Simulation summary

According to r2SCAN+rVV10 with HSE06 band edges, a vertical BiBrTe/CdPSe3 heterostructure of monolayers (remark: this method failed a lab check: barrier for holes) has a band offset VBM(CdPSe3) − VBM(BiBrTe) of -0.313 eV.

According to r2SCAN+rVV10, P4/nmm WO3(001) on Fd-3m MgSc2S4(100) has an ideal work of separation (W_sep) of 1.29 J/m^2, a shortest film–substrate distance of 2.02 angstrom and an interfacial dipole shift of -1.28 eV.

At the r2SCAN+rVV10 with HSE06 band edges level, the rhombohedral Cs2O(10-14)/cubic Si(110) interface, lattice match 4 shows a band offset VBM(Cs2O) − VBM(Si) of -0.274 eV and a band offset CBM(Cs2O) − CBM(Si) of 0.877 eV.

At the r²SCAN level, a ReSb gate on amorphous SiO2 (remark: a learned potential made the glass) shows an eWF of 4.43 eV, a vacuum work function of the separated metal slab of 4.42 eV and an unrelaxed work of separation of 0.039 J/m^2.

At the r²SCAN level, Ga3Fe3Mn2 (space group #8) shows a largest atom-resolved magnetic moment of 3.52 Bohr magnetons, a magnetisation μ0M of 0.00 T, a modulus of the electron spin polarization P(EF) of 0.00 % and an E(lowest non-FM order) − E(FM) of -39 meV per magnetic atom.

At the r2SCAN+rVV10 with HSE06 band edges level, rhombohedral MoS2(0001) with a cubic CoSi(111) overlayer (remark: this method failed a lab check: a barrier's change between two metals on one substrate) shows an n-type SBH of 0.636 eV and a p-type SBH of 0.775 eV.

According to r²SCAN, ordered ZnSe0.75S0.25 (space group #160) has a mean atomic volume of 21.9 Å³ per atom.

According to r2SCAN+rVV10, C2/m BaBiO3(20-1) on P-3m1 MgCl2(0001) has an ideal work of separation (W_sep) of 0.160 J/m^2, a shortest film–substrate distance of 3.41 angstrom and an interfacial dipole shift of 0.0939 eV.

According to r²SCAN, Tb on AlAs(001) has an interface energy of -2.03 J/m^2.

At the r2SCAN+rVV10 level, tetragonal TiAl3(112)/cubic K2Se(110) shows a shortest film–substrate distance of 2.66 angstrom and an interfacial dipole shift of 2.32 eV.

According to r2SCAN+rVV10 with HSE06 band edges, the orthorhombic PtO2(010)/perovskite GdScO3(100) interface (remark: 4f levels left out) has a band offset VBM(PtO2) − VBM(GdScO3) of 1.63 eV and a band offset CBM(PtO2) − CBM(GdScO3) of -2.54 eV.

According to r2SCAN+rVV10, tetragonal InGaAs2(001) [zincblende (100)]/rock-salt MgO(100) has an ideal work of separation (W_sep) of 0.684 J/m^2, a shortest film–substrate distance of 2.02 angstrom and an interfacial dipole shift of 1.72 eV.

According to r2SCAN+rVV10 with HSE06 band edges, rhombohedral ZnTiO3(0001) with a fcc Cu(111) overlayer (remark: this method failed a lab check: a barrier's change between two metals on one substrate) has an n-type SBH of 1.62 eV and a p-type SBH of 3.14 eV.

According to r2SCAN+rVV10 with HSE06 band edges, half-Heusler TaRuSb(100) with a TaN(11-20) [P-62m] overlayer (remark: this method failed a lab check: a barrier's change between two metals on one substrate) has an n-type SBH of 0.907 eV and a p-type SBH of 0.339 eV.

According to r2SCAN+rVV10 with HSE06 band edges, tetragonal AgAlSe2(110) with a hexagonal NbSe2(0001) overlayer, lattice match 3 (remark: this method failed a lab check: a barrier's change between two metals on one substrate) has an n-type SBH of 1.58 eV and a p-type SBH of 0.730 eV.

According to r2SCAN+rVV10 with HSE06 band edges, the tetragonal TmOI(001)/monoclinic Ga2O3(100) interface (remark: 4f levels left out) has a band offset VBM(TmOI) − VBM(Ga2O3) of 1.68 eV and a band offset CBM(TmOI) − CBM(Ga2O3) of 1.52 eV.

At the r2SCAN+rVV10 with HSE06 band edges level, rhombohedral CsGeI3(11-20) with a cubic HfC(100) overlayer (remark: this method failed a lab check: a barrier's change between two metals on one substrate) shows an n-type SBH of -0.0499 eV and a p-type SBH of 1.12 eV.

At the r2SCAN+rVV10 level, Cu(111) on SiO2(100) (rutile structure) shows an interfacial distance of 2.63 angstrom.

According to r2SCAN+rVV10, zinc-blende BeTe(110)/cubic Ge(110), lattice match 2 has an ideal work of separation (W_sep) of 1.10 J/m^2, a shortest film–substrate distance of 2.27 angstrom and an interfacial dipole shift of -0.163 eV.

At the dielectric-dependent PBE0 level, GaN covered by amorphous Al0.5Ga0.5O1.09N0.27 (remark: a learned potential made the glass) shows a calculated band gap of the dielectric of 4.86 eV.

According to r2SCAN+rVV10, cubic CaS(100)/antiperovskite Na3OCl(100) has an ideal work of separation (W_sep) of 0.683 J/m^2, a shortest film–substrate distance of 2.42 angstrom and an interfacial dipole shift of 1.12 eV.

According to r2SCAN+rVV10 with HSE06 band edges, hexagonal InGaO3(0001) with a fcc Au(111) overlayer (remark: this method failed a lab check: a barrier's change between two metals on one substrate) has an n-type SBH of -0.0888 eV and a p-type SBH of 3.39 eV.

According to r2SCAN+rVV10, Re(0001) on ZrC(001) (rock salt structure) has a separation work of 3.46 J/m^2, an effective work of adhesion min(W_sep, 2γ_metal) of 3.46 J/m^2, a contact angle (CA) of 85.4 degrees and an interfacial distance of 2.17 angstrom.

According to r2SCAN+rVV10 with HSE06 band edges, hexagonal CdS(10-10) with a bcc Mo(110) overlayer (remark: this method failed a lab check: a barrier's change between two metals on one substrate) has an n-type SBH of 0.0600 eV and a p-type SBH of 2.13 eV.

At the r²SCAN level, GaPuSb2 (space group #20) (remark: the crystal is unstable) shows an energy released on reaction with solid magnesium of 0.69 eV per Mg atom.

According to r2SCAN+rVV10 with HSE06 band edges, P6/mmm HfB2(11-20) on I-42d SiO2(001), fit 3 (remark: this method failed a lab check: a barrier's change between two metals on one substrate) has an n-type SBH of 2.93 eV and a p-type SBH of 4.90 eV.

According to r²SCAN, a SbTa gate on amorphous HfO2 (remark: a learned potential made the glass) has a vacuum work function of the separated metal slab of 4.52 eV and an unrelaxed work of separation of 0.394 J/m^2.

At the HSE06 with r2SCAN's spin-orbit shift level, CaFI on BiClTe shows a calculated band gap Eg of BiClTe of 1.54 eV and a calculated band gap Eg of CaFI of 5.25 eV.

At the HSE06 + spin-orbit coupling level, Si0.03125Ge0.96875/Si0.875Ge0.125 on Si(001) shows a band offset CBM(Si0.875Ge0.125) − CBM(Si0.03125Ge0.96875) of -0.344 eV, a band offset VBM(Si0.03125Ge0.96875) − VBM(Si0.875Ge0.125) of 0.883 eV, a calculated band gap Eg of Si0.03125Ge0.96875 of 0.483 eV and a calculated band gap Eg of Si0.875Ge0.125 of 1.02 eV.

At the r2SCAN+rVV10 level, orthorhombic BiF3(010)/PbFCl-type BaHCl(001) shows an ideal work of separation (W_sep) of 0.448 J/m^2, a shortest film–substrate distance of 2.75 angstrom and an interfacial dipole shift of 0.164 eV.

According to r2SCAN+rVV10, tetragonal Sn(110)/hexagonal Nb2GaC(0001) has an ideal work of separation (W_sep) of 3.23 J/m^2, a shortest film–substrate distance of 2.87 angstrom and a work function of Sn minus that of Nb2GaC of -0.256 eV.

According to r2SCAN+rVV10, a film of Pt(111) on YPO4(100) has an interfacial distance of 2.06 angstrom.